Ta2VW6As (P4/nmm) by DFT-r2SCAN → heat of formation -0.15 eV/atom
Ca2EuAlO5 (P4mm) by DFT-r2SCAN → heat of formation -3.21 eV/atom